Calculated properties

crystal  symmetry  method  result
Ga1 Ni1 Pt1 Y1  P6_3mc  r²SCAN  electrons per atom (filled shells, Ga 4s) 1.2; band centre from the Fermi level (filled shells, Ga 4s) -7.17 eV; electrons per atom (filled shells, Ga 4p) 2.4; band centre from the Fermi level (filled shells, Ga 4p) -3.34 eV
TaNbCrMn  F-43m  r²SCAN  electrons per atom (filled shells, Mn 3d) 5.9; band centre from the Fermi level (filled shells, Mn 3d) -1.70 eV
Ag1 Br5 Hg1 Rb2  Cmc2_1  r2SCAN+rVV10  electrons per atom (filled shells, Rb 4p) 6.0; band centre from the valence band top (filled shells, Rb 4p) -9.54 eV; electrons per atom (filled shells, Ag 4d) 9.9; band centre from the valence band top (filled shells, Ag 4d) -1.91 eV; electrons per atom (filled shells, Hg 5d) 10; band centre from the valence band top (filled shells, Hg 5d) -6.26 eV
trigonal Cr2S3  -  r²SCAN  electrons per atom (filled shells, Cr 3d) 4.7; band centre from the valence band top (filled shells, Cr 3d) -2.24 eV; electrons per atom (filled shells, S 3p) 4.7; band centre from the valence band top (filled shells, S 3p) -3.05 eV